Compound	Symmetry	System	Theory	Result
orthorhombic InPd2Sb	Pmma, #51	-	DFT-LDA	volume 19.6 Å^3/atom
monoclinic AlGaInN3	Cm, #8	under biaxial strain of +2.4% in the (010) plane, other dimensions fixed	PET-OMat-S (machine-learned potential)	energy relative to the unstrained structure 16.64 meV atom⁻¹; half-trace of the in-plane stress tensor (compression negative) 8.213 GPa